DFT results

a lone Ru adatom on an octahedrally coordinated (1T) PtS2 monolayer was studied in r2SCAN+rVV10 (remark: a lower site may have been missed; functionals disagree on its spin), where its distance to the nearest S atom (at the easiest hop's saddle) equals 2.14 Å, its height above the clean surface's outermost atom (at the easiest hop's saddle) equals 0.88 Å, its Bader charge (at the easiest hop's saddle) equals 0.57 e and its magnitude of its Hirshfeld spin moment (at the easiest hop's saddle) equals 1.87 μB. an isolated Ir adatom on monolayer MoS2 under 3% biaxial tensile strain was studied in r2SCAN+rVV10, where its distance to the nearest S atom (at the easiest hop's saddle) equals 2.17 Å, its height above the clean surface's outermost atom (at the easiest hop's saddle) equals 0.51 Å, its Bader charge (at the easiest hop's saddle) equals 0.08 e and its magnitude of its Hirshfeld spin moment (at the easiest hop's saddle) equals 0.34 μB.